trirutile Bi2MgO6, Sn at the Bi position, in equilibrium with the phases into which the crystal would decompose
functional: r2SCAN with HSE06 band edges
remark: further charges may be stable
formation energy E_f of the defect with charge +1 for a Fermi level at the top of the valence band: 2.13 eV
formation energy E_f of the defect with charge 0 for a Fermi level at the top of the valence band: 1.72 eV
formation energy E_f of the defect with charge -1 for a Fermi level at the top of the valence band: 2.23 eV

weberite-type Ag2ZnAlF7, (001) facet, terminated by 4 F, with Ag2Al2 beneath, from the bulk band edges
functional: HSE06
electron affinity (EA): 3.63 eV